[DFT (r2SCAN)] wurtzite GaN (P63mc), As on N's site next to B on Ga's site, charge +2, C1 symmetry, local vibrational mode: the 7th highest of 8, in a phonon gap: squared amplitude of the normalised mass-weighted eigenvector on one N atom at a distance of 1.55 Å from the defect B = 0.24, squared amplitude of the normalised mass-weighted eigenvector on one N atom at a distance of 1.54 Å from the defect B = 0.23, KE(defect B)/KE(mode) = 0.15, squared amplitude of the normalised mass-weighted eigenvector on one N atom at a distance of 1.53 Å from the defect B = 0.13, squared amplitude of the normalised mass-weighted eigenvector on one As atom at a distance of 2.16 Å from the defect B = 0.03